free-standing rhombohedral (R3) HfO2(111) slab with 5 cation layers, indexed on a 5.1 × 5.1 × 5.1 Å cell, with 1 HF taken up on each face per 44 Å² cell, faces named by its polarization as cut; r2SCAN+rVV10 (remark: not checked against measurements; the film left that phase as it relaxed, and what it became depends on the search; rough, as the bare film leaves this phase); energy change from the bare film (per HF taken up, negative if favorable) -2.328 eV
antipolar o-ZrO2 (010) film (Pbca, freestanding, 6 cation layers thick), indexed on a 10.1 × 5.3 × 5.1 Å cell, with 5 H2O taken up on each face per 51 Å² cell; r2SCAN on r2SCAN+rVV10 geometries (remark: the same calculation in r2SCAN+rVV10 missed its lab check; the bare film is only metastable); energy change from the bare film (per H2O taken up, negative if favorable) -1.278 eV